Simulation summary

gaseous Zr(SiH3)(NMe2)3⁻, doublet, anion of: tris(dimethylamido)(silyl)zirconium by ωB97X-D3(BJ) => maximum N–Zr–Si valence angle 114 degrees